Within HSE, In on Hf's site next to Nb on Hf's site in monoclinic HfO2 (space group P21/c) (charge +1, spin 1/2, about C1 symmetry) is found to have a net unpaired spin on all hafnium atoms combined of -0.03 electrons, a net unpaired spin on all indium atoms combined of 0.00 electrons, a net unpaired spin on all niobium atoms combined of 0.00 electrons and a net unpaired spin on all oxygen atoms combined of 1.03 electrons.